## Ag₂BeGeSe₄ (I4̄)
phonons at Γ and the response to a field (r2SCAN) results
relative permittivity εr (static, AMSET input): 10.7
polar phonon effective energy ħω_eff: 23 meV

## MgAl2SiN4 (I-42m)
phonons at Γ and the response to a field (r2SCAN+rVV10) results
relative permittivity εr (static, AMSET input): 8.0
polar phonon effective energy ħω_eff: 110 meV

## Ag₂CdGeTe₄ (I4̄)
phonons at Γ and the response to a field (r2SCAN) results
relative permittivity εr (static, AMSET input): 14.2
polar phonon effective energy ħω_eff: 16 meV

## AgMg₂GaS₄ (Pmn2₁), temperature: 600, bands: hse06, carriers: holes, doping: 19
phonons at Γ and the response to a field (r2SCAN) results
relative permittivity εr (static, AMSET input): 7.3
polar phonon effective energy ħω_eff: 45 meV

## CuMg₂InSe₄ (I4̄2m), temperature: 600, bands: hse06, carriers: holes, doping: 19
phonons at Γ and the response to a field (r2SCAN+rVV10) results
relative permittivity εr (static, AMSET input): 8.8
polar phonon effective energy ħω_eff: 32 meV

## zinc blende CdTe
phonons at Γ and the response to a field (r2SCAN+rVV10) results
relative permittivity εr (static, AMSET input): 10.5
polar phonon effective energy ħω_eff: 21 meV

## Li₂SnSe₃ (Cc)
phonons at Γ and the response to a field (r2SCAN) results
relative permittivity εr (static, AMSET input): 8.0
polar phonon effective energy ħω_eff: 29 meV

## half-Heusler LiGaSi
phonons at Γ and the response to a field (r2SCAN) results
relative permittivity εr (static, AMSET input): 19.8
polar phonon effective energy ħω_eff: 43 meV

## CuBSeS (Cc), temperature: 600, bands: hse06, carriers: holes, doping: 19
phonons at Γ and the response to a field (r2SCAN) results
relative permittivity εr (static, AMSET input): 9.6
polar phonon effective energy ħω_eff: 53 meV

## chalcopyrite AgGaTe₂
phonons at Γ and the response to a field (r2SCAN) results
relative permittivity εr (static, AMSET input): 12.3
polar phonon effective energy ħω_eff: 22 meV

## Cd₂SeS (P3m1)
phonons at Γ and the response to a field (r2SCAN+rVV10) results
relative permittivity εr (static, AMSET input): 9.2
polar phonon effective energy ħω_eff: 31 meV

## Sc3GaS6 (R3)
phonons at Γ and the response to a field (r2SCAN) results
relative permittivity εr (static, AMSET input): 25.3
polar phonon effective energy ħω_eff: 40 meV